First-principles data

HSE12s gives orthorhombic Ba₂Cu₂O₃S in Fmmm, no. 69 (remark: doubtful: the cell and its end members may not have kept one structure) an excess enthalpy over a mechanical mixture of P4/mmm BaCuO₂ and P4/mmm BaCuS₂ of 160.7 meV atom⁻¹.